{"compound": "monoclinic Cd2 Hg2 S1 Se7 Zn4", "space_group": "Pm", "method": "DFT-PBEsol", "crystallographic density D_x [g/cc]": 6.121, "average nearest-neighbour interatomic distance [angstrom]": 2.465, "a [angstrom]": 7.141, "lattice parameter b [angstrom]": 4.123, "unit cell dimension c [angstrom]": 13.78, "β (conventional cell) [deg]": 99.97}
{"compound": "orthorhombic Bi1 Pd2", "space_group": "Cmc2_1", "method": "DFT-r2SCAN", "crystallographic density D_x [g/cc]": 12.26, "average nearest-neighbour interatomic distance [angstrom]": 2.754, "a [angstrom]": 3.514, "lattice parameter b [angstrom]": 18.23, "unit cell dimension c [angstrom]": 7.134, "mean interatomic distance between bismuth and its 6 nearest neighbouring atoms [angstrom]": 2.795}
{"compound": "orthorhombic Ir1 Ni1 Pd4", "space_group": "Amm2", "method": "DFT-r2SCAN", "crystallographic density D_x [g/cc]": 13.01, "average nearest-neighbour interatomic distance [angstrom]": 2.674, "a [angstrom]": 4.518, "lattice parameter b [angstrom]": 2.718, "unit cell dimension c [angstrom]": 14.06, "mean interatomic distance between nickel and its 12 nearest neighbouring atoms [angstrom]": 2.711}
{"compound": "orthorhombic As1 Au2 Cs1", "space_group": "Cmcm", "method": "DFT-HSE06", "crystallographic density D_x [g/cc]": 7.240, "average nearest-neighbour interatomic distance [angstrom]": 2.775, "a [angstrom]": 4.769, "lattice parameter b [angstrom]": 14.92, "unit cell dimension c [angstrom]": 7.759, "mean interatomic distance between arsenic and its 4 nearest neighbouring atoms [angstrom]": 2.457}
{"compound": "Pd2Pb", "space_group": "Pnma", "method": "DFT-PBEsol", "crystallographic density D_x [g/cc]": 13.26, "average nearest-neighbour interatomic distance [angstrom]": 2.777, "a [angstrom]": 5.814, "lattice parameter b [angstrom]": 4.136, "unit cell dimension c [angstrom]": 8.750, "mean interatomic distance between lead and its 10 nearest neighbouring atoms [angstrom]": 2.857}
{"compound": "Y2Ga6As7N", "space_group": "Amm2", "method": "DFT-r2SCAN", "crystallographic density D_x [g/cc]": 5.359, "average nearest-neighbour interatomic distance [angstrom]": 2.391, "a [angstrom]": 9.873, "lattice parameter b [angstrom]": 8.141, "unit cell dimension c [angstrom]": 8.748, "mean interatomic distance between nitrogen and its 3 nearest neighbouring atoms [angstrom]": 1.957}
{"compound": "monoclinic Al2 Ga4 In2 S4 Se1 Te3", "space_group": "Cm", "method": "rev-vdW-DF2", "crystallographic density D_x [g/cc]": 4.481, "average nearest-neighbour interatomic distance [angstrom]": 2.513, "a [angstrom]": 33.06, "lattice parameter b [angstrom]": 3.908, "unit cell dimension c [angstrom]": 6.748, "β (conventional cell) [deg]": 101.6}
{"compound": "Fe8Pt6CoPd", "space_group": "P-1", "method": "DFT-r2SCAN", "crystallographic density D_x [g/cc]": 13.56, "average nearest-neighbour interatomic distance [angstrom]": 2.522, "a [angstrom]": 4.505, "lattice parameter b [angstrom]": 7.125, "unit cell dimension c [angstrom]": 7.147, "mean interatomic distance between cobalt and its 12 nearest neighbouring atoms [angstrom]": 2.626}
{"compound": "AlGa3TeS2Se", "space_group": "Cm", "method": "rev-vdW-DF2", "crystallographic density D_x [g/cc]": 4.239, "average nearest-neighbour interatomic distance [angstrom]": 2.426, "a [angstrom]": 32.70, "lattice parameter b [angstrom]": 3.785, "unit cell dimension c [angstrom]": 6.487, "β (conventional cell) [deg]": 98.47}
{"compound": "triclinic Cu4 Ge2 S2 Se3 Te1", "space_group": "P1", "method": "DFT-r2SCAN", "crystallographic density D_x [g/cc]": 5.384, "average nearest-neighbour interatomic distance [angstrom]": 2.336, "a [angstrom]": 6.753, "lattice parameter b [angstrom]": 6.758, "unit cell dimension c [angstrom]": 6.773, "mean interatomic distance between selenium and its 4 nearest neighbouring atoms [angstrom]": 2.401}
{"compound": "monoclinic Al1 In2 P1 Sb2", "space_group": "Pm", "method": "DFT-r2SCAN", "crystallographic density D_x [g/cc]": 4.939, "average nearest-neighbour interatomic distance [angstrom]": 2.586, "a [angstrom]": 7.584, "lattice parameter b [angstrom]": 4.383, "unit cell dimension c [angstrom]": 10.74, "β (conventional cell) [deg]": 90.16}
{"compound": "monoclinic Li4 O1 S5 Sn2", "space_group": "Cm", "method": "DFT-PBEsol", "crystallographic density D_x [g/cc]": 3.057, "average nearest-neighbour interatomic distance [angstrom]": 2.254, "a [angstrom]": 6.612, "lattice parameter b [angstrom]": 11.96, "unit cell dimension c [angstrom]": 6.069, "β (conventional cell) [deg]": 91.75}
{"compound": "orthorhombic N2 Sr1 Zr1", "space_group": "Imma", "method": "DFT-r2SCAN", "crystallographic density D_x [g/cc]": 5.883, "average nearest-neighbour interatomic distance [angstrom]": 2.349, "a [angstrom]": 6.821, "lattice parameter b [angstrom]": 9.768, "unit cell dimension c [angstrom]": 7.011, "mean interatomic distance between strontium and its 6 nearest neighbouring atoms [angstrom]": 2.537}
{"compound": "hexagonal Al3 Cu1 Ti2", "space_group": "P6_3/mmc", "method": "DFT-PBEsol", "crystallographic density D_x [g/cc]": 4.474, "average nearest-neighbour interatomic distance [angstrom]": 2.580, "a [angstrom]": 5.129, "unit cell dimension c [angstrom]": 7.828, "mean interatomic distance between copper and its 6 nearest neighbouring atoms [angstrom]": 2.470}
{"compound": "orthorhombic C2 Ru1", "space_group": "Pmmn", "method": "DFT-PBEsol", "crystallographic density D_x [g/cc]": 7.509, "average nearest-neighbour interatomic distance [angstrom]": 1.686, "mean interatomic distance between carbon and its 3 nearest neighbouring atoms [angstrom]": 1.477}
{"compound": "V2MnSn5Si", "space_group": "C2", "method": "DFT-PBEsol", "crystallographic density D_x [g/cc]": 7.954, "average nearest-neighbour interatomic distance [angstrom]": 2.691, "a [angstrom]": 5.148, "lattice parameter b [angstrom]": 8.872, "unit cell dimension c [angstrom]": 7.117, "β (conventional cell) [deg]": 90.55}